First-principles data

With BLYP, we obtain for La2AuCu [Pmc2_1, orthorhombic] a theoretical bandgap energy of 0.00 eV.
Calculations on LiAs3O8 [C2/m, monoclinic] (-3% biaxial strain parallel to (001)) with DD-r2SCANH yield a theoretical bandgap energy of 4.97 eV.